Formula; Space group; System; Theory; Result
CuNi2Ru; P-6m2, No. 187; (11-20) surface plane, thickness t = 3.8 Å; PBEsol+SOC; "N(E) within ~0.2 eV of EF 1.528 states/eV per atom; largest atomic spin magnetic moment 0.454 μB; maximum absolute m_orb over all atomic sites 0.063 μB"
ZnCu2CaBa2O6; P4/mmm, No. 123; (101) surface plane, thickness t = 11.0 Å; DFT (PBEsol); N(E) within ~0.2 eV of EF 0.238 states/eV per atom
PtSrSb; P-6m2, No. 187; -; rev-vdW-DF2; "N(E) within ~0.2 eV of EF 0.511 states/eV per atom; mean carrier speed at the Fermi energy 5.975 10⁵ m/s"
AlAu2Zr; Fm-3m, No. 225; (110) surface plane, thickness t = 9.3 Å; DFT (r2SCAN); N(E) within ~0.2 eV of EF 0.611 states/eV per atom
Mo2Nb2Zr; -; slab cut parallel to the (001) plane, slab thickness of about 9 Å, indexed in the ordered cell, Mo atoms nearest the surface replaced with Ta; hybrid DFT (HSE06); N(E) within ~0.2 eV of EF 0.943 states/eV per atom
BiSc3Te2; I4/mmm, No. 139; -; r2SCAN+SOC; N(E) within ~0.2 eV of EF 0.639 states/eV per atom
Sc2MoMn; P4mm; -; DFT (PBEsol); "N(E) within ~0.2 eV of EF 0.969 states/eV per atom; mean carrier speed at the Fermi energy 2.340 10⁵ m/s; shear modulus (VRH average) 50.63 GPa; polycrystalline Young's modulus (Hill) 130.0 GPa; elastic stiffness c11 243.6 GPa; elastic stiffness c12 39.65 GPa"
orthorhombic ruthenium diboride; -; -; DFT (PBEsol); N(E) within ~0.2 eV of EF 0.216 states/eV per atom
Rh2KAs2; I4/mmm, No. 139; (101) surface plane, thickness t = 11.4 Å; hybrid DFT (HSE06); N(E) within ~0.2 eV of EF 0.331 states/eV per atom
Ga2Fe3; R-3m, No. 166; -; DFT (PBEsol); "N(E) within ~0.2 eV of EF 0.624 states/eV per atom; DOS spin polarization near EF -33.18 %; shear modulus (VRH average) 60.27 GPa; polycrystalline Young's modulus (Hill) 161.1 GPa; elastic stiffness c11 301.6 GPa; elastic stiffness c12 116.2 GPa"
HfY2N3; P-3m1, No. 164; (11-20) surface plane, thickness t = 10.0 Å; DFT (PBEsol); N(E) within ~0.2 eV of EF 0.361 states/eV per atom
Pd3Co; R-3m, No. 166; (11-20) surface plane, thickness t = 5.4 Å; DFT (r2SCAN); "N(E) within ~0.2 eV of EF 0.935 states/eV per atom; DOS spin polarization near EF -58.01 %; largest atomic spin magnetic moment 2.253 μB"
CuAgCo; C2/m, No. 12; -; r2SCAN+rVV10; "N(E) within ~0.2 eV of EF 0.521 states/eV per atom; DOS spin polarization near EF -52.90 %; largest atomic spin magnetic moment 1.958 μB"
Sn2Sc6O; Fm-3m, No. 225; (111) surface plane, thickness t = 10.2 Å; DFT (r2SCAN); N(E) within ~0.2 eV of EF 1.230 states/eV per atom
RuFeAl2; Fm-3m; (110) surface, 6.2 Å film; DFT (PBEsol); "N(E) within ~0.2 eV of EF 1.216 states/eV per atom; DOS spin polarization near EF -55.44 %; largest atomic spin magnetic moment 2.220 μB"
YScSb; P4/nmm; (100) surface, 10.7 Å film; r2SCAN+SOC; N(E) within ~0.2 eV of EF 1.085 states/eV per atom